Simulation summary

HfAl (#63), vacancy–nitrogen defect pair (V_Hf–N_i) / DFT-r2SCAN (remark: not checked against measurements; a lower pair with a displaced host atom isn't counted; only metastable, as the same atoms are lower as a pair) / formation energy relative to the most stable N site in the extreme Hf-rich limit, where a native defect has zero formation energy: 3.71 eV / formation energy relative to the most stable N site in the extreme Al-rich limit, where a native defect has zero formation energy: 2.38 eV / ΔE_f relative to the most stable N site (midpoint chemical potentials): 3.04 eV
Pt2Si (I4/mmm), rearranged defect that began as N on Pt's site / DFT-PBEsol (remark: not checked against measurements; a host atom left its site as it relaxed) / formation energy relative to the most stable N site in the extreme Pt-rich limit, where a native defect has zero formation energy: 0.25 eV / formation energy relative to the most stable N site in the extreme Si-rich limit, where a native defect has zero formation energy: 0.00 eV / ΔE_f relative to the most stable N site (midpoint chemical potentials): 0.00 eV
Pd2Al3 (#164), nitrogen at an interstitial site (N_i), having pushed one Pd off its site / DFT-PBEsol (remark: not checked against measurements; a lower pair with a displaced host atom isn't counted) / formation energy relative to the most stable N site in the extreme Pd-rich limit, where a native defect has zero formation energy: 0.00 eV / formation energy relative to the most stable N site in the extreme Al-rich limit, where a native defect has zero formation energy: 0.57 eV / ΔE_f relative to the most stable N site (midpoint chemical potentials): 0.12 eV